Compound & Space group & System & Method & Result \\
\hline
Fe1 O3 Sc1 & Amm2, orthorhombic & at the lattice parameters of TiFeO$_{3}$ & PBEsol+DMFT & largest persistent d-electron local moment in the paramagnet 4.592 μ_B; maximum instantaneous local moment of a d shell 4.629 μ_B \\
Cu2 Ni1 Sc3 & Cmmm, orthorhombic & 2 GPa & PBEsol+DMFT & largest persistent d-electron local moment in the paramagnet 0.050 μ_B; maximum instantaneous local moment of a d shell 1.016 μ_B; effective mass enhancement 1.050 \\
Ru3 W5 & Cmmm, orthorhombic & - & PBEsol+DMFT & largest persistent d-electron local moment in the paramagnet 0.121 μ_B; maximum instantaneous local moment of a d shell 1.536 μ_B; effective mass enhancement 1.081 \\
Fe2 Na1 S4 Tl1 & C2, monoclinic & - & PBEsol+DMFT & largest persistent d-electron local moment in the paramagnet 3.087 μ_B; maximum instantaneous local moment of a d shell 3.312 μ_B \\